Simulation summary

crystal	case	theory	remark	result
bare (110)-oriented molybdenum surface	ordered monolayer of the sulfonic acid C12H26O3S (R-SO3H → RSO3* + ½ H2, R = dodecyl), 4.77 molecules per nm², 1 per cell	optB88-vdW on rev-vdW-DF2 geometries	not checked against measurements; noisy by about 0.05 eV	work function of the uncoated surface 4.85 eV
gas-phase reaction W(NEt2)6 → W(NEt2)5 + NEt2	-	PBE0-D3(BJ)	not checked against measurements	bond dissociation enthalpy at 298 K 160.4 kJ/mol; reaction entropy at 298 K and 1 bar 257 J/(mol K)
baddeleyite-type HfO2	pair made of an oxygen vacancy and an oxygen vacancy, in its lowest form at each charge	hybrid DFT (HSE06)	not checked against measurements	relaxation volume (charge +1, Fermi level at the valence band top) -2.7 Å³; relaxation volume (charge +1, Fermi level at the conduction band bottom) -2.7 Å³
β-Si3N4(0001) with 6.0 NH2/nm² and 6.0 NH/nm²	band of the N-H stretch of hydrogen-bonded NH2 bonded to two Si (the higher in wavenumber of 2 such; one mode per cell) at the reacting site before the step N-MoCl4* + NH3 → N-MoCl3(NH2)* + HCl (earlier: MoCl5 binds at N-H and loses Cl as HCl; one surface proton had also moved), 1.5 nm² cell	rev-vdW-DF2	-	mean length of the stretching bonds 1.046 Å